LaAg<sub>3</sub>O<sub>4</sub> in Pm-3n was studied in AM05, where its calculated band gap equals 0.00 eV.